DFT results

r2SCAN run on W in Pm-3n, isolated V impurity finished: solution energy of V on the W site = -0.22 eV, solution energy of V on the W site at saturation = 0.23 eV, relaxation volume of V on the W site = -2.4 Å^3